Calculated properties

In2 Pb1 Sn1 (space group I-42d, #122) by MACE-MPA-0 (machine-learned potential) -> formation energy 0.07 eV per atom
BeZn2F6 (space group C222) by SevenNet-l3i5+D3(BJ) (machine-learned potential) -> formation energy -2.53 eV per atom
Mo1 O8 Ta1 V1, 2D form by r2SCAN+D3(BJ) -> formation energy -2.31 eV per atom
Hf1 Se4 Sn1 (space group P2/m, #10), 2D form, layer number N = 1 by PBE+D3(BJ) -> formation energy -0.70 eV per atom
ordered InSe0.75S0.25 (space group Pm, #6), 2D form, layer number N = 1 by MACE-MPA-0+D3(BJ) (machine-learned potential) -> formation energy -0.46 eV per atom
Al3 B3 N3 P2 Sb1 (space group P-62m, #189) by r2SCAN (remark: doubtful: it includes the strain energy of another functional's geometry) -> formation energy -0.36 eV per atom
Al7 As2 P3 Sb2 (space group P1, #1) by PBE+D3 (remark: doubtful: it includes the strain energy of another functional's geometry) -> formation energy -0.43 eV per atom
Nb2WRuN3 (space group Imm2) by PET-MAD-S 1.6 (machine-learned potential) -> formation energy -0.55 eV per atom